| crystal | symmetry | case | method | remark | electron affinity χ [eV] | experiment |
|---|---|---|---|---|---|---|
| ZrSiO4 | I41/amd | (110) surface, 9.4 Å film | PBE | - | 3.5 | - |
| LuNaO<sub>2</sub>(001) slab | I4<sub>1</sub>/amd, No. 141 | 5.0 Å thin film | PBE | - | 1.8 | - |
| AlAs<sub>3</sub>Ga<sub>2</sub>(010) slab | Imm2, No. 44 | 12.1 Å thin film | MS2 | - | 4.2 | - |
| In<sub>2</sub>SSe | P-3m1, No. 164 | 2D slab, thickness 1 layer | PBE+D3(BJ) | doubtful | 4.6 | - |
| zinc-blende cadmium sulfide(110) slab | F-43m, No. 216 | 4.2 Å thin film | LDA | - | 3.8 | CdS (P63mc): electron affinity = 4.5 eV (n-type) |
| AgNO2 | Imm2 | sheet, 1 layer | optB86b-vdW | - | 5.2 | - |
| zinc-blende GaAs | F-43m | (110) surface, 22.4 Å film | PBE | - | 4.3 | electron affinity = 4.07 eV (single crystal, (110) face, photoelectric threshold minus gap) |
| Al<sub>3</sub>As<sub>2</sub>P(100) slab | I-4m2, No. 119 | 9.9 Å thin film | LDA | - | 4.8 | - |
| wurtzite CdSe | P63mc | (11-20) surface, 4.3 Å film | PBE | - | 3.7 | CdSe (hexagonal, P63mc): electron affinity = 4.95 eV |
| CdHgSe2 | P3m1 | (11-20) surface, 8.8 Å film | PBE | - | 4.6 | - |
| MgO<sub>2</sub>Zn(11-20) slab | P3m1, No. 156 | 8.2 Å thin film | optB86b-vdW | - | 3.7 | - |
| beta-gallium selenide | P6<sub>3</sub>/mmc, No. 194 | 2D slab, 4 monolayers | r2SCAN+D3(BJ) | - | 3.9 | GaSe (phase not stated): electron affinity = 3.35 eV |
| lanthanum lutetium oxide(11-20) slab | P3m1, No. 156 | 3.8 Å thin film | PBE | - | 1.6 | - |
| diamond cubic tin(110) slab | - | H-passivated thin film, t = 9.4 Å | r2SCAN+rVV10 | - | 4.1 | - |
| Al<sub>2</sub>InP<sub>3</sub>(010) slab | Imm2, No. 44 | 5.9 Å thin film | HSE06 | - | 5.0 | - |
| SiSn(100) slab | Pmm2, No. 25 | H-passivated thin film, t = 6.4 Å | r2SCAN | - | 3.3 | - |
| Ba<sub>3</sub>P<sub>4</sub>(010) slab | Fdd2, No. 43 | 9.2 Å thin film | PBE | - | 2.2 | - |
| BiSb3Te6 | Cm | sheet, 2 layers | HSE06 | - | 4.2 | - |
| Mo<sub>4</sub>S<sub>3</sub>SeTe<sub>4</sub> | - | 2D slab | PBE | doubtful | 3.4 | - |
| 24H-cadmium iodide | P3m1, No. 156 | 2D slab, 4 monolayers | optB88-vdW | - | 4.0 | - |
| InGa4Sb5 | R3m | (11-20) surface, 8.8 Å film | RPBE | - | 3.6 | - |
| wurtzite mercury sulfide(10-10) slab | P6<sub>3</sub>mc, No. 186 | 10.8 Å thin film | WC | - | 4.7 | - |
| bismuth phosphate(001) slab | Cmcm, No. 63 | 14.4 Å thin film | HSE06@PBE | - | 2.9 | - |
| sodium yttrium sulfide(11-20) slab | R-3m, No. 166 | 9.8 Å thin film | HSE06@PBE | - | 2.3 | - |
| GeO<sub>4</sub>Sn(100) slab | Cmmm, No. 65 | 12.9 Å thin film | PBE+D3 | - | 7.1 | - |
| In<sub>2</sub>PSb(11-20) slab | P3m1, No. 156 | 8.7 Å thin film | PBE | - | 3.8 | - |
| InN<sub>2</sub>Sc(11-20) slab | P3m1, No. 156 | 7.1 Å thin film | TPSS | - | 3.1 | - |
| O<sub>6</sub>TeW(10-10) slab | R-3, No. 148 | 5.9 Å thin film | PBEsol | - | 6.6 | - |
| GST124 | R3m, No. 160 | 2D slab, thickness 1 layer | r2SCAN+rVV10 | doubtful | 4.1 | - |
| Be3ZnSTeSe2 | Cm | (010) surface, 7.6 Å film | LDA | - | 4.3 | - |
| Mo<sub>3</sub>S<sub>8</sub>W | Cm, No. 8 | 2D slab, 2 monolayers | r2SCAN+D3(BJ) | doubtful | 4.3 | - |
| zinc-blende GaN | F-43m | (110) surface, 6.4 Å film | PBE | - | 3.9 | GaN (P63mc): electron affinity = 4.11 eV (n-type) |